First-principles data

* Ag$_2$Ca (Imma), (010)-oriented single crystal, current direction [100], completely diffuse boundary scattering at the surfaces: r2SCAN + a Boltzmann size-effect model (remark: not checked against measurements; its bulk resistivity comes from a calculation that missed its lab check) 295 K resistivity of a square nanowire, 5 nm × 5 nm cross-section 23.7 μΩ·cm, 295 K resistivity of a square nanowire, 10 nm × 10 nm cross-section 14.8 μΩ·cm, 295 K resistivity of a square nanowire, 20 nm × 20 nm cross-section 10.2 μΩ·cm
* B$_4$Ta$_3$ (Immm), (010)-oriented single crystal, current direction [100], completely diffuse boundary scattering at the surfaces: r2SCAN + a Boltzmann size-effect model (remark: not checked against measurements; its bulk resistivity comes from a calculation that missed its lab check) 295 K resistivity of a square nanowire, 5 nm × 5 nm cross-section 24.6 μΩ·cm, 295 K resistivity of a square nanowire, 10 nm × 10 nm cross-section 15.9 μΩ·cm, 295 K resistivity of a square nanowire, 20 nm × 20 nm cross-section 11.5 μΩ·cm